{"formula": "rhombohedral Ti2Ta2Ru2Co3Ni3", "sg": "R3m, No. 160", "xc": "MACE-MPA-0 (machine-learned potential)", "volume [Å³ per atom]": 13.4}
{"formula": "monoclinic Rb3CsAg2Bi2", "sg": "Pm, No. 6", "xc": "optB88-vdW", "formation energy [eV per atom]": -0.44}
{"formula": "rhombohedral NbMoS4", "sg": "R3m, No. 160", "case": "[11-20], [1-100] shear strain component = +4.5%", "xc": "HISS", "density of states within about 0.2 eV of the Fermi level [states/eV per atom]": 0.356}
{"formula": "tetragonal BaMg2LaFe", "sg": "P4/mmm, No. 123", "case": "biaxially strained by +2% in the (001) plane", "xc": "AM05", "calculated band gap [eV]": 0.00}
{"formula": "monoclinic CoPd3Ni", "sg": "Cm, No. 8", "xc": "PBEsol+DMFT", "calculated band gap [eV]": 0.00}
{"formula": "tetragonal Sc2HfTiRu2Co2", "sg": "P4mm, No. 99", "xc": "r²SCAN", "lattice constant a [Å]": 3.145, "lattice constant c [Å]": 12.58, "density [g/cm³]": 8.490, "mean distance to the nearest neighbour [Å]": 2.697, "shortest distance from Ti to its first shell of neighbours [Å]": 2.641, "longest distance from Ti to its first shell of neighbours [Å]": 2.646}
{"formula": "monoclinic Sc3GaAl2N6", "sg": "Cm, No. 8", "case": "uniaxially strained by +1.6% along [001]", "xc": "BLYP", "mean electron effective mass [electron masses]": 0.85}
{"formula": "cubic TiRhCoZn", "sg": "F-43m, No. 216", "xc": "SevenNet-0 (machine-learned potential)", "volume [Å³ per atom]": 13.4}